First-principles data

compound & system & method & remark & lower bound of the atomic layer deposition temperature window, scanned over 50–400 °C [°C] \\
\hline
rhodium thermal ALD on Rh(111), metal precursor [RhCl(CO)₂]2, second reactant O₃, third reactant H₂ & doses: 10 Pa for 2 s then 100 Pa for 10 s then 100 Pa for 10 s, with 5 s purges & a mean-field microkinetic model on rev-vdW-DF2 (worse than guessing on published processes) & this model missed its lab check; the model has no sink for the precursor's carbon, so any that stays limits growth; the film may be impure; by-products leave only because the model's crowding weakens their binding & 50 \\
thermal ALD of Ru on Ru(101̄5) using RuCp2/O₃/H₂ cycles & doses: 10 Pa for 2 s then 100 Pa for 10 s then 100 Pa for 10 s, with 5 s purges & a mean-field microkinetic model on RPBE//rev-vdW-DF2 (worse than guessing on published processes) & this model missed its lab check; every site acts as a step edge in the model; the precursor already loosens a ligand as it lands; the model has no sink for the precursor's carbon, so any that stays limits growth & 175 \\